Calculated properties

trigonal Hg1 Mg3 S6 Zn2 (P3m1) by vdW-DF -> electron band mass 0.22 mₑ
KIn4I5 (I4/m) by PBEsol -> electron band mass 0.33 mₑ
rhombohedral ordered Mg0.25Cd0.75S0.5Se0.5 (R3m) by HSE06 -> electron band mass 0.23 mₑ
tetragonal Cd1 Ge1 K2 Te4 (I-4) by LDA -> electron band mass 1.91 mₑ
monoclinic Ge4 S4 Se1 Sn2 Te1 (Cm) by r2SCAN (remark: doubtful: it relaxed to a cell whose proportions differ from the given one's by over 8%) -> electron band mass 0.22 mₑ
AcLaTl2Se4 (P2/m) by HSE12s (remark: doubtful) -> electron band mass 0.77 mₑ
monoclinic Ba2 C3 Ca1 N6 (C2/m) by PBEsol -> electron band mass 0.58 mₑ
rhombohedral Cs1 Ge1 H3 (R3m) by PBEsol (remark: doubtful) -> electron band mass 0.92 mₑ
monoclinic ordered KAl0.5In0.5O2 (P2/m) by MVS -> electron band mass 0.37 mₑ
LiSc2NbO6 (R3) by optB86b-vdW -> electron band mass 2.48 mₑ
monoclinic Al4 As1 In2 P1 Sb4 (Cm) by HSE06 -> electron band mass 0.13 mₑ
tetragonal O2 S1 Sc1 Y1 (P4mm) by PBEsol -> electron band mass 0.80 mₑ
orthorhombic Ag1 S1 Se1 Y1 (Cmm2) by PBEsol -> electron band mass 0.33 mₑ
rhombohedral As1 Cd1 I1 Sr1 (R-3m) by r2SCAN+D3(BJ) -> electron band mass 0.16 mₑ
monoclinic La1 O4 Y1 (Cm) by r2SCAN -> electron band mass 1.28 mₑ
orthorhombic Al5 As6 In1 (C222) by optPBE-vdW -> electron band mass 0.09 mₑ
Ga3AlAs2Sb2 (P3m1) by HSE06 (remark: doubtful: the gap is so narrow that the bands may be inverted) -> electron band mass 0.05 mₑ
triclinic Al3 Ga1 In2 P6 (P1) by LDA -> electron band mass 0.35 mₑ
SrGe2Te3 (P-3m1) by MS0 -> electron band mass 0.19 mₑ
tetragonal Se4 Tl2 Zn1 (P-42m) by TASK -> electron band mass 0.12 mₑ
rhombohedral Pb2 S2 Se3 Zn3 (R3m) by HSE06 -> electron band mass 0.68 mₑ
HfSeH2 (R-3m) by vdW-DF3-opt1 -> electron band mass 0.44 mₑ
rock-salt CsF (Fm-3m), +0.75% biaxial strain in the (001) plane by PBEsol -> electron band mass 0.40 mₑ
rhombohedral Na1 Sc1 Se1 Te1 (R3m) by r2SCAN -> electron band mass 0.65 mₑ